compound; space group; case; method; remark; result
Hg3S2Te; I-4m2, no. 119; -; PBEsol; -; computed E_gap 0.00 eV
C3S2; Cmce; at 0.5 GPa; rVV10; without LO-TO splitting; top zone-centre optical mode 2124 cm^-1
Au4CuIn; P3m1, no. 156; -; SevenNet-0 (machine-learned potential); without LO-TO splitting; top zone-centre optical mode 186 cm^-1
HgSb2Se2Cl2; C2/m, no. 12; (001)-plane biaxial strain: +1.6%; PBEsol; without LO-TO splitting; top zone-centre optical mode 201 cm^-1
hexagonal molybdenum monophosphide; -; -; r2SCAN; -; "density of states within about 0.2 eV of the Fermi energy 0.376 states/eV per atom; mean carrier speed at the Fermi energy 6.352 10⁵ m/s; unscreened plasma energy averaged over polarisation directions 5.530 eV; ħω_p,ab 5.221 eV; ħω_p,c 6.100 eV; direction-averaged ρλ 11.37 10⁻¹⁶ Ω m²"
BaCu2As2; P4/mmm, no. 123; keeping the BaPd2As2 lattice; r2SCAN; -; frequency of the lowest Γ-point optical mode (negative values denote imaginary frequencies) 63.19 cm^-1
ScRhNiCd; F-43m, no. 216; -; PBEsol; -; frequency of the lowest Γ-point optical mode (negative values denote imaginary frequencies) 143.9 cm^-1
SrScPt2Zn; I-4m2, no. 119; -; HSE06; -; V/N 21.5 Å³/atom
Al5P2As2Sb; R3m; -; PBEsol; -; "elastic stiffness c33 142.3 GPa; elastic stiffness c44 33.49 GPa; Hill-averaged Poisson ratio 0.272; estimated Vickers hardness (empirical correlation) 5.856 GPa; longitudinal wave velocity of the polycrystalline aggregate 6.051 km s⁻¹; speed of sound (shear waves, polycrystal) 3.386 km s⁻¹"
tricalcium diarsenide (Ca3As2); P-3m1, no. 164; -; WC; -; computed lowest direct bandgap 1.168 eV
SrCa4CdS6; C2/m, no. 12; -; HSE06; -; "ρ 3.270 g/cm^3; mean distance to the closest neighbouring atom 2.798 angstrom; length of lattice vector a 6.979 angstrom; unit cell dimension b 12.20 angstrom; length of lattice vector c 6.972 angstrom; lattice angle β of the conventional cell 109.0 °"
LuZnAsO; R-3m, no. 166; -; PBEsol; -; elastic-constant Debye temperature TD 333.7 K
Ta2NbC3; Amm2; -; HSE06; -; V/N 11.4 Å³/atom
Ti3C2N; P-3m1; -; r2SCAN+SOC; -; density of states within about 0.2 eV of the Fermi energy 0.220 states/eV per atom
ScZnAlO4; R3m, no. 160; -; MACE-MPA-0 (machine-learned potential); -; V/N 11.1 Å³/atom
SrGeF; R-3m, no. 166; -; PBEsol; -; V/N 20.4 Å³/atom